LiScCoH5 (P4/nmm), -3% biaxial strain in the (001) plane
functional: DFT-PBE
cell volume per atom: 8.0 Å³/atom

TaNbC2 (P-6m2)
functional: DFT-PBE
cell volume per atom: 13.3 Å³/atom

CoAg (R-3m), +0.75% uniaxial strain along [0001]
functional: DFT-PBEsol
density of states within about 0.2 eV of the Fermi energy: 1.124 states/eV per atom
mean Fermi speed: 3.243 10⁵ m/s
spin polarization near the Fermi level: -73.77 %
largest on-site spin moment: 1.751 μ_B
strain energy per atom: 0.466 meV/atom
tension-positive uniaxial stress: 1.525 GPa

PtS₂, nanosheet
functional: DFT-PBEsol
CBM depth below vacuum: 4.58 eV

MgGeN₂ (P3m1)
functional: PET-MAD-S 1.6+D3(BJ) (machine-learned potential)
elastic constant C44: 66.13 GPa
Poisson's ratio (Voigt–Reuss–Hill average): 0.249
polycrystalline longitudinal sound velocity: 7.584 km/s
transverse sound velocity vt of the polycrystalline aggregate: 4.384 km/s
elastic Debye temperature θD: 636.3 K

Ca₂Si (Fm-3m)
functional: DFT-HSE06
calculated Eg: 1.03 eV
experimental value: Ca2Si (Pnma): band gap = 0.9 eV (298 K, from conductivity slope or optical absorption edge, not stated which)

YV₃Fe₄O₁₂ (C2/m)
functional: PBE+U
cell volume per atom: 10.8 Å³/atom

ZrMoGeSi3 (Amm2), -2.25% uniaxial strain along [100], other dimensions held
functional: DFT-PBEsol
mean nearest-neighbour distance: 2.644 Å
d_min(Mo–first shell): 2.654 Å
longest Mo bond length in the first coordination shell: 2.754 Å

Ni₃Si (Fm-3m)
functional: DFT (LDA)
density of states within about 0.2 eV of the Fermi energy: 0.655 states/eV per atom
mean Fermi speed: 4.620 10⁵ m/s

Ga5AlP5Sb (P3m1), on the lattice of Ga5AlAs5Sb
functional: PET-OMat-S (machine-learned potential)
modulus of rigidity (Hill average): 36.41 GPa
modulus of elasticity (Hill average): 83.80 GPa
elastic constant C11: 88.71 GPa
elastic constant C12: 18.26 GPa
elastic constant C13: 10.80 GPa
elastic constant C33: 103.0 GPa

KLiTa₂O₆ (R32)
functional: MACE-MPA-0 (machine-learned potential)
remark: without LO-TO splitting
top zone-centre optical mode: 907 1/cm

BiNbSe4 (Cmmm)
functional: PET-OMat-S (machine-learned potential)
E_form: -0.34 eV atom⁻¹

HoRu₂Sn₂ (I4/mmm)
functional: PET-OMat-S (machine-learned potential)
bulk modulus B0: 109 GPa

Hf₂ZrTiS₈, nanosheet
functional: DFT-PBEsol
calculated Eg: 0.64 eV

AgCu₂In (F-43m), under an applied pressure of 8 GPa
functional: r2SCAN+SOC
calculated Eg: 0.00 eV

Sr₅V₃Fe₂O₁₅ (P-3m1)
functional: PBE+U
E_form: -2.67 eV atom⁻¹